First-principles data

At the HSE06 on r2SCAN geometries level, a Ga atom (bonded to 4 O; 3.41 Å from the defect) at interstitial H (charge -1; as H on metal; nearest metals In at 1.9 Å, Ga at 2.0 Å, Zn at 2.6 Å, Ga at 3.1 Å and Zn at 3.4 Å) in amorphous InGaZnO4 (remark: such values missed their lab check; a learned potential made the glass; usually not the lowest form at this charge; the sign means little, as η is near 1) shows a quadrupole interaction constant C_Q of the ⁷¹Ga nucleus of -16.3 MHz.